First-principles data

YInS2 (R3m, no. 160), n-type conduction by r2SCAN + spin-orbit coupling (remark: The undoped crystal's own electrons and holes change the coefficient by 10 μV/K or more up to 10¹⁸ per cm³ at 900 K, and the second set's often at heavier doping and lower temperature too. Those values hang on the gap, and on giving electrons and holes the same relaxation time. r2SCAN usually makes a gap too narrow. HSE06 gives these bands a gap of 1.46 eV) => 900 K Seebeck coefficient when doped to 1e+18 carriers per cubic centimeter -711 uV/K, 900 K Seebeck coefficient when doped to 1e+19 carriers per cubic centimeter -556 uV/K, 900 K Seebeck coefficient when doped to 1e+20 carriers per cubic centimeter -360 uV/K, 900 K Seebeck coefficient when doped to 1e+21 carriers per cubic centimeter -179 uV/K
SnP2S6 (R3), holes by HSE06 + spin-orbit coupling => 900 K Seebeck coefficient when doped to 1e+18 carriers per cubic centimeter 790 uV/K, 900 K Seebeck coefficient when doped to 1e+19 carriers per cubic centimeter 592 uV/K, 900 K Seebeck coefficient when doped to 1e+20 carriers per cubic centimeter 394 uV/K, 900 K Seebeck coefficient when doped to 1e+21 carriers per cubic centimeter 202 uV/K
Sr5Mo2N7 (P-1, no. 2), n-type conduction by HSE06 + spin-orbit coupling => 900 K Seebeck coefficient when doped to 1e+18 carriers per cubic centimeter -736 uV/K, 900 K Seebeck coefficient when doped to 1e+19 carriers per cubic centimeter -538 uV/K, 900 K Seebeck coefficient when doped to 1e+20 carriers per cubic centimeter -340 uV/K, 900 K Seebeck coefficient when doped to 1e+21 carriers per cubic centimeter -146 uV/K
Ag2CdSnSeS3 (Cm, no. 8), hole carriers by r2SCAN + spin-orbit coupling (remark: The undoped crystal's own electrons and holes change the coefficient by 10 μV/K or more up to 10¹⁸ per cm³ at 600 K and up to 10¹⁹ at 900 K, and the second set's often at heavier doping and lower temperature too. Those values, of which some even have their sign reversed, hang on the gap, and on giving electrons and holes the same relaxation time. r2SCAN usually makes a gap too narrow. HSE06 gives these bands a gap of 1.14 eV) => 900 K Seebeck coefficient when doped to 1e+18 carriers per cubic centimeter -149 uV/K, 900 K Seebeck coefficient when doped to 1e+19 carriers per cubic centimeter 366 uV/K, 900 K Seebeck coefficient when doped to 1e+20 carriers per cubic centimeter 349 uV/K, 900 K Seebeck coefficient when doped to 1e+21 carriers per cubic centimeter 175 uV/K